First-principles data

vaporization of solid AlCl₃ to AlCl₃(g), structure: layered, space group: C2/m, formula units per primitive cell: 2
functional: r2SCAN-D4//rev-vdW-DF2
remark: the same calculation in rev-vdW-DF2 missed its lab check on differences between like compounds
electronic sublimation energy (no vibrational corrections): 126.8 kJ/mol
molar enthalpy of sublimation at T = 298 K: 122.5 kJ/mol
ΔE_disp (D4 part of the static sublimation energy): 30.4 kJ/mol

Si-I, nearest-neighbor V_Si–Fᵢ pair, M_tot = 0 μ_B at q = +1, M_tot = 1 μ_B at q = 0
functional: DD-r2SCAN
E(+1/0) - E_VBM: 0.33 eV
E_CBM - E(+1/0): 0.82 eV